Simulation summary

According to r2SCAN, rhombohedral BeCd₃S₂Se₂ (#160) (biaxial ε∥ = +0.5%, (101̄0) plane) has a lowest q = 0 optical phonon frequency ν_opt (minus sign if imaginary) of 29.00 cm^-1.

According to HSE06, CdZn4S3Se2 (R3m) has a calculated minimum direct band gap of 1.834 eV.

According to PBEsol, orthorhombic BeCd₃Se₂Te₂ (#42) has a conduction-band effective mass of 0.10 m_e.

According to PBEsol+DMFT, L12 Ni3Co (Pm-3m) has a largest paramagnetic-state d-shell local moment at long times of 1.419 Bohr magnetons, a largest instantaneous d-shell magnetic moment of 1.796 Bohr magnetons and a quasiparticle mass enhancement of 3.172.